DFT results

monoclinic Ga2AlAs3 (Cm); GGA-PBE; energy of formation -0.39 eV/atom
tetragonal InGa2P2As (I-4m2); PET-OMat-S (machine-learned potential); energy of formation -0.31 eV/atom
hexagonal NbMoN2 (P-6m2); PET-MAD-S 1.6 (machine-learned potential); energy of formation -0.76 eV/atom
ordered InSbSe0.5Te2.5, nanosheet; GGA-PBEsol; energy of formation -0.18 eV/atom